compound & space group & functional & elastic bulk modulus [GPa] \\
\hline
4H-BaRhO3 & P63/mmc & r²SCAN & 121 \\